Calculated properties

Formula  Symmetry  Theory  Lattice constant a [Å]  Lattice constant c [Å]  Density [g/cm³]  Mean distance to the nearest neighbour [Å]  Shortest distance between two atoms [Å]
GeSnSSe  R3m  GGA-PBEsol  3.980  19.93  5.509  2.725  2.701